Simulation summary

According to r2SCAN ΔSCF on r2SCAN+rVV10 geometries, a surface Ru atom (bonded to 9 Ru, and to Cl and Al of the adsorbate; level with the adsorbate-free surface's top heavy atom) beside reacted AlMeCl2 (split into CH3AlCl (on Ru) and Cl (on Ru)) on adsorbate-free Ru (0001) facet (coverage 0.99 per nm²) (remark: its lab check passed, but had no case like this; other products may be lower) has an E_B(Ru 3d5/2) (E_F = 0, calibrated to one experimental line) of 279.79 eV, a ΔE_B(Ru 3d5/2) relative to the substrate line of -0.20 eV, an initial-state component of the Ru 3d5/2 binding energy shift with respect to the substrate line of -0.15 eV and a Ru 3d5/2 final-state shift vs. the substrate line of -0.05 eV.

According to RPBE ΔSCF on r2SCAN+rVV10 geometries, a surface Ru atom (bonded to 6 Al and 4 Ru, and to 2 C of the adsorbate; 0.2 Å above the adsorbate-free surface's top heavy atom) beside intact adsorbed hexafluoroacetylacetone (enol) on bare RuAl(110) surface (coverage 1.00 per nm²) (remark: its lab check passed, but had no case like this; its calibration, in a metal, may not carry over) has an E_B(Ru 3d5/2) (E_F = 0, calibrated to one experimental line) of 279.02 eV.